Simulation summary

With TASK, we obtain for a Ge vacancy near the interface of SiO2 on Ge(001) (0.8 Å into the Ge from interface 1, at a site bonded to 2 Ge + 2 O) (remark: one site in one model; one charge is only metastable; includes a wider rearrangement of the stack; not converged with the cell's size; the same calculation in HSE06 missed its lab check) a thermodynamic transition level ε(+1/0) relative to the Ge valence band maximum of -0.35 eV.

Calculations on a Ge vacancy near the interface of a pseudomorphic Ge layer grown on Si(001) (8.0 Å into the Ge from interface 1, at a site bonded to 4 Ge) with HSE06 hybrid DFT (remark: one site in one model; this method missed its lab check) yield a thermodynamic transition level ε(0/-1) relative to the Ge valence band maximum of 0.08 eV, a trap depth below the Ge conduction band, 0/-1 transition of 0.37 eV, a thermodynamic transition level ε(0/-1) relative to the Si valence band maximum of 1.04 eV, a trap depth below the Si conduction band, 0/-1 transition of 0.09 eV, a thermodynamic transition level ε(-1/-2) relative to the Ge valence band maximum of 0.27 eV and a trap depth below the Ge conduction band, -1/-2 transition of 0.17 eV.

Calculations on near-interface H interstitial in HfO₂/Ge(001) (0.2 Å into the amorphous HfO2 from interface 1, the upper (001) face of Ge against HfO2, bonded to 1 O at charge +1, bonded to 1 O at charge -1) with TASK (remark: one site in one model; includes a wider rearrangement of the stack; the H stays a proton, with its electrons on the stack's own atoms; not converged with the cell's size; the same calculation in HSE06 missed its lab check) yield a thermodynamic transition level ε(+1/-1) relative to the Ge valence band maximum of 0.61 eV.

Calculations on a Ge vacancy near the GeO₂/Ge(001) interface (0.9 Å into the Ge from interface 1, at a site bonded to 2 Ge + 2 O) with HSE06 hybrid DFT (remark: one site in one model; one charge is only metastable; includes a wider rearrangement of the stack; not converged with the cell's size; this method missed its lab check) yield a thermodynamic transition level ε(-2/-3) relative to the Ge valence band maximum of 0.91 eV, a trap depth below the Ge conduction band, -2/-3 transition of -0.25 eV, an E(-2/-3) − EV, with EV of amorphous GeO₂ of 4.46 eV and an Ec − E(-2/-3), amorphous GeO₂ of 0.73 eV.